Computed values

Task: estimate the HSE06+D3(BJ) result for PdNb2S6 [C2/m] (-2% uniaxial strain along [010]).
Answer: calculated band gap 0.00 eV

Q: What does TASK give for Al<sub>7</sub>Sb<sub>5</sub>As<sub>2</sub> [#160]?
A: The calculated band gap is 1.61 eV.

Q: What does rev-vdW-DF2 give for ZrTa<sub>2</sub>SnSe<sub>8</sub> [#10] (under uniaxial strain of -2% in the [010] direction)?
A: The calculated band gap is 0.00 eV.

Q: What does WC give for HfPdCu [#107] (-0.5% biaxial strain parallel to (110))?
A: The calculated band gap is 0.00 eV.

Q: What does HISS give for SbCl<sub>5</sub> [#14] (under 2 GPa)?
A: The calculated band gap is 3.56 eV.

Task: estimate the MS2 result for HfZr2TiO8 [C222] (-1.5% biaxial strain in the (010) plane).
Answer: calculated band gap 3.58 eV

Task: estimate the mBEEF result for TaSn<sub>3</sub>S<sub>2</sub>Se<sub>6</sub> [#156] (under 1.5 GPa).
Answer: calculated band gap 0.00 eV

Task: estimate the GW (G0W0@r²SCAN) result for C<sub>9</sub>H<sub>7</sub>N<sub>5</sub> [#2] (under 1.5 GPa).
Answer: calculated band gap 6.05 eV